First-principles data

Si(100)-(2×1), with one H on each dimer atom, band of the C-H stretch of CH bonded to two C and Hf (8 modes per cell) at the reacting site after the step Si-H* + Hf(MeCp)2Me(OMe) → Si-Hf(MeCp)2(OMe)* + CH4, 1.2 nm² cell by PBEsol (remark: the product may have lower forms) → average bond length for the stretching mode 1.092 Å